DFT results

With r2SCAN+rVV10, we obtain for Ruddlesden-Popper RuBa2O4 (remark: the magnetic order is undecided) a largest site-resolved magnetic moment of 1.12 Bohr magnetons, a saturation magnetization of 0.22 T, a spin polarization ratio at the Fermi energy (absolute value) of 92 % and an energy of the lowest non-ferromagnetic order relative to the ferromagnetic state of 2 meV per magnetic atom.
With DFT-r2SCAN, we obtain for Ac2ThN2 [P-3m1] an E_f of -1.17 eV atom⁻¹.
Calculations on GaSb doped to 10^20.56 cm⁻³ with zinc, grown at 700 °C in 10^−3 bar of hydrogen with the anion chemical potential a fraction 0.6 of the way from the anion-poor to the anion-rich limit, and subsequently annealed at 350 °C with HSE (33% exact exchange) defect energies in mass action (remark: in holes, at the solubility limit) yield a doping limit in cm⁻³ (log10) of 20.54.
Calculations on the (110) surface of LiGaSi2N4 [I-4] with DFT-r2SCAN yield a surface formation energy of 2.93 J m⁻².